Compound & Symmetry & Case & Functional & Remark & Result \\
\hline
tetragonal ordered AlP$_{0.2}$Sb$_{0.8}$ & I$\bar{4}$ & neutral aluminum vacancy (VAl) (next to 4 Sb), 40-atom cell, from the pure elements & PBEsol & doubtful & defect formation energy 2.53 eV \\
SrSeO3 & Pnma & (100) surface, 12.5 Å film & vdW-DF-cx & - & ionization potential 5.35 eV \\
triclinic HfTa$_{4}$Nb$_{2}$C$_{7}$ & P$\bar{1}$ & neutral hydrogen interstitial defect (H$_{\mathrm{i}}$), 28-atom cell & r2SCAN+SOC & - & DOS near E$_{F}$ (about ±0.4 eV) 0.264 states/eV per atom \\
DyAl & Pm-3m & (110) surface, 5.0 Å film & LDA & doubtful: it includes the strain energy of another functional's geometry & surface energy γ 1.04 J m-2 \\
orthorhombic CsPdCl$_{3}$(010) slab & Ibam & 13.6 Å film & LDA & doubtful: it includes the strain energy of another functional's geometry & surface energy γ 0.21 J m-2 \\
CuBC4N4 & P-43m & - & HSE06 & - & calculated largest E$_{g}$ near the Fermi energy 4.852 eV; calculated energy gap between occupied and unoccupied states 4.852 eV \\
rhombohedral NaCd$_{4}$As$_{3}$(11$\bar{2}$0) slab & R$\bar{3}$m & 8.9 Å film & PBEsol & - & E$_{vac}$ − E$_{F}$ 4.41 eV \\
CsCl-type RhIn & Pm$\bar{3}$m & manganese dopant on an indium site (MnIn), 1 in 16 & r²SCAN & - & DOS near E$_{F}$ (about ±0.4 eV) 0.434 states/eV per atom; spin polarization P close to the Fermi level 4.11 %; total spin magnetic moment of the cell 5.229 μB; largest on-site spin moment 4.258 μB \\
FeCo$_{4}$ & - & thin film exposing the (0001) face, about 8 Å thick ({111} on the underlying cubic axes), with Mn for the outermost Co & PBEsol & - & average nearest-neighbor distance ⟨d$_{NN}$⟩ 2.363 Å; thickness between the outermost atoms 7.371 Å; distance from a substituent to the closest unsubstituted atom of the slab 2.507 Å \\
trigonal Nb$_{4}$V$_{2}$Mo$_{3}$ & P$\bar{3}$m1 & - & PET-OMat-S (machine-learned potential) & - & heat of formation -0.04 eV per atom \\
monoclinic Rh$_{3}$PtTe$_{8}$ & C2/m & - & HSE06 & - & DOS near E$_{F}$ (about ±0.4 eV) 0.360 states/eV per atom \\
orthorhombic ordered K$_{0.5}$Li$_{0.5}$Br & Cmcm & - & PET-MAD-S 1.6 (machine-learned potential) & - & volume per atom 29.5 A^3/atom \\
orthorhombic BaMg$_{5}$Ga$_{2}$ & Immm & neutral magnesium vacancy (VMg) (9-fold site), 32-atom cell & PBEsol & - & DOS near E$_{F}$ (about ±0.4 eV) 0.456 states/eV per atom \\
scheelite-type yttrium vanadate(101) slab & - & 13.7 Å film & AM05 & - & ionization potential 5.75 eV \\
Mg2TaPt3 & P4/mmm & (101) surface, 11.1 Å film & r²SCAN & - & E$_{vac}$ − E$_{F}$ 4.22 eV \\
LaCuGa & P-62m & - & PBEsol & - & lowest Γ-point phonon frequency excluding acoustic modes (imaginary reported as negative) 75.55 1/cm \\
1T-SnSe2 & P-3m1 & Rh substituting for Sn, 1 in 9 & r2SCAN+D3(BJ) & - & unit cell dimension a 3.829 Å; c 5.955 Å; average distance from the dopant site to its 6 nearest neighbors 2.508 Å; volume change per atom -4.164 % \\
cotunnite-type calcium dihydride & Pnma & neutral calcium vacancy (VCa), 24-atom cell, Ca-rich & r²SCAN & - & defect formation energy 4.10 eV \\
hexagonal Ru$_{5}$Ir & P$\bar{6}$2m & - & PET-OMat-S (machine-learned potential) & without LO-TO splitting & highest-frequency Γ mode without LO–TO splitting 256 1/cm \\
hexagonal Fe$_{2}$Ga$_{2}$S$_{5}$ & P6$_{3}$/mmc & nanosheet, 2 layers & HSE06 & not the ground state; doubtful & calculated energy gap 1.41 eV \\
monoclinic ZrTiTe$_{3}$ & P2$_{1}$/m & - & r2SCAN-L & - & DOS near E$_{F}$ (about ±0.2 eV) 0.557 states/eV per atom \\
tetragonal Ba$_{2}$AgZn$_{3}$Sn$_{4}$ & P$\bar{4}$m2 & - & SG4 & - & DOS near E$_{F}$ (about ±0.4 eV) 0.333 states/eV per atom \\
orthorhombic Ru$_{5}$AuGa$_{6}$(001) slab & Immm & 12.7 Å film & TM & - & E$_{vac}$ − E$_{F}$ 4.82 eV \\
orthorhombic Cd$_{4}$LaZn & Pmma & - & PET-OMAD-S (machine-learned potential) & - & volume per atom 22.4 A^3/atom \\